Calculated properties

compound & symmetry & case & method & result & measured \\
\hline
Ru2PtCuAl2 & C2 & - & DFT-PBEsol & longitudinal speed of sound in a polycrystal 5.732 km/s; transverse speed of sound in a polycrystal 3.003 km/s; elastic Debye temperature 419.6 K & - \\
Mo₂RuCu intermetallic & P4mm & - & DFT (r2SCAN) & formation energy 0.2 eV/atom & - \\
normal spinel Al₂MgO₄ & - & -0.8% [110] uniaxial strain & HSE06+BSE & refractive index at 589 nm with excitons 1.774 & unstrained Al2MgO4 (Fd-3m): refractive index = 1.72 (mean index) \\
ordered Cs₀.₅K₁.₅AuAs & Pm & - & DFT (r2SCAN) & calculated band gap 1.1 eV & - \\